DFT (r2SCAN) predicts that L12-ordered Ni3Co has a volume of 10.6 Å³ per atom.
MN15 predicts that Na2HgSe2 (space group I4/mmm) ((001) plane strained biaxially by +1.6%) has a calculated smallest direct gap of 3.665 eV.